## thermal ALD of TiSi2 on Si-terminated C54-TiSi2(111) from Ti(CH3)2Cp2, then SiCl4, then H2, doses: 10 Pa for 2 s then 100 Pa for 10 s then 100 Pa for 10 s, with 5 s purges
a mean-field microkinetic model on optB88-vdW//rev-vdW-DF2 (worse than guessing on published processes) results
remark: this model missed its lab check; the model has no sink for the precursor's carbon, so any that stays limits growth; saturation is unsure, as dense layers rebuild the surface; no growth of TiSi2, with solid SiC favoured; that may be false, as this functional puts deposition too far uphill; not yet steady
net growth per cycle of silicon at a deposition temperature of 300 °C: 0.00 atoms/nm²
net growth per cycle of titanium at a deposition temperature of 300 °C: 0.00 atoms/nm²

## thermal ALD of TaSi2 on Si-terminated TaSi2(10-12) from Ta((CH3)3CN)(N(CH3)2)3, then SiH4, doses: 10 Pa for 2 s then 100 Pa for 10 s, with 5 s purges
a mean-field microkinetic model on rev-vdW-DF2 (worse than guessing on published processes) results
remark: this model missed its lab check; growth from the precursor alone may be false; the model has no sink for the precursor's carbon, so any that stays limits growth; saturation is unsure, as dense layers rebuild the surface; no growth of TaSi2, with solid Si3N4 favoured; that may be false, as this functional puts deposition too far uphill
net growth per cycle of silicon at a deposition temperature of 100 °C: 0.00 atoms/nm²
net growth per cycle of tantalum at a deposition temperature of 100 °C: 0.00 atoms/nm²
net growth per cycle of silicon at a deposition temperature of 300 °C: 0.00 atoms/nm²
net growth per cycle of tantalum at a deposition temperature of 300 °C: 0.00 atoms/nm²

## thermal ALD of WSi2 on Si-terminated tetragonal WSi2(112) from W(C6H6)2, then SiH2Cl2, doses: 10 Pa for 2 s then 100 Pa for 10 s, with 5 s purges
a mean-field microkinetic model on rev-vdW-DF2 (worse than guessing on published processes) results
remark: this model missed its lab check; the model has no sink for the precursor's carbon, so any that stays limits growth; some by-products' volatility is assumed; saturation is unsure, as dense layers rebuild the surface; no growth of WSi2, with solid SiC favoured; that may be false, as this functional puts deposition too far uphill; the lack of growth may be false, as a ligand can't leave in the model
net growth per cycle of silicon at a deposition temperature of 100 °C: 0.00 atoms/nm²
net growth per cycle of tungsten at a deposition temperature of 100 °C: 0.00 atoms/nm²
net growth per cycle of silicon at a deposition temperature of 200 °C: 0.00 atoms/nm²
net growth per cycle of tungsten at a deposition temperature of 200 °C: 0.00 atoms/nm²